Simulation summary

Compound & Symmetry & Theory & Result \\
\hline
TlNO3 & R3m & SevenNet-0 (machine-learned potential) & elastic stiffness c44 3.78 GPa; isotropic Poisson ratio (VRH) 0.369; isotropic aggregate V$_{P}$ 2.116 km s⁻¹; transverse sound velocity v$_{t}$ of the polycrystalline aggregate 0.963 km s⁻¹; θ$_{D}$^el 123.1 K \\
cubic Ti-Ru compound Ti$_{3}$Ru & Fm$\bar{3}$m, no. 225 & PBEsol & elastic stiffness c44 45.92 GPa; isotropic Poisson ratio (VRH) 0.369; isotropic aggregate V$_{P}$ 5.833 km s⁻¹; transverse sound velocity v$_{t}$ of the polycrystalline aggregate 2.657 km s⁻¹; θ$_{D}$^el 361.7 K \\
cubic Zn-Y-Sc-Al compound ZnYScAl & F$\bar{4}$3m, no. 216 & PBEsol & elastic stiffness c44 71.57 GPa; intraband plasma frequency ω$_{p}$ (isotropic average) 3.212 eV; direction-averaged ρλ 18.21 10⁻¹⁶ Ω m²; isotropic Poisson ratio (VRH) 0.253; isotropic aggregate V$_{P}$ 5.352 km s⁻¹; transverse sound velocity v$_{t}$ of the polycrystalline aggregate 3.077 km s⁻¹ \\
Ge7Si5C2 & R3m & SevenNet-l3i5 (machine-learned potential) & elastic stiffness c44 34.80 GPa; isotropic Poisson ratio (VRH) 0.335; Vickers hardness (empirical model) 4.656 GPa; isotropic aggregate V$_{P}$ 5.433 km s⁻¹; transverse sound velocity v$_{t}$ of the polycrystalline aggregate 2.708 km s⁻¹; θ$_{D}$^el 339.1 K \\
tetragonal Ba-Mg-La compound BaMg$_{3}$La$_{2}$ & P4/mmm, no. 123 & MACE-MPA-0 (machine-learned potential) & elastic stiffness c44 26.34 GPa; isotropic Poisson ratio (VRH) 0.247; isotropic aggregate V$_{P}$ 3.674 km s⁻¹; transverse sound velocity v$_{t}$ of the polycrystalline aggregate 2.130 km s⁻¹; θ$_{D}$^el 217.3 K \\
HgZnSSe & R3m & PET-MAD-S 1.6 (machine-learned potential) & elastic stiffness c44 18.56 GPa; isotropic Poisson ratio (VRH) 0.342; isotropic aggregate V$_{P}$ 3.622 km s⁻¹; transverse sound velocity v$_{t}$ of the polycrystalline aggregate 1.776 km s⁻¹; θ$_{D}$^el 204.9 K \\
tetragonal Rb-Sr-In compound Rb$_{2}$SrIn & P4/mmm, no. 123 & HSE06 & elastic stiffness c44 3.86 GPa; isotropic Poisson ratio (VRH) 0.331; isotropic aggregate V$_{P}$ 1.889 km s⁻¹; transverse sound velocity v$_{t}$ of the polycrystalline aggregate 0.950 km s⁻¹; θ$_{D}$^el 82.12 K \\
hexagonal Ti-Pb compound Ti$_{2}$Pb & P6$_{3}$/mmc, no. 194 & HSE06 & elastic stiffness c44 50.54 GPa; isotropic Poisson ratio (VRH) 0.283; isotropic aggregate V$_{P}$ 4.723 km s⁻¹; transverse sound velocity v$_{t}$ of the polycrystalline aggregate 2.599 km s⁻¹; θ$_{D}$^el 324.8 K \\